First-principles data

According to r2SCAN+rVV10, hydroxylated monoclinic HfO2(001), with 7.6 bridging OH per nm², after replacing 3.8 OH per nm² by F (1.05 nm² cell) (remark: from a provisional projection) has a mean F-Hf ICOHP for added F bonded to 2 Hf of -3.89 eV and a mean fluorine–hafnium bond order (ICOBI) for added fluorine bound to 2 Hf of 0.39.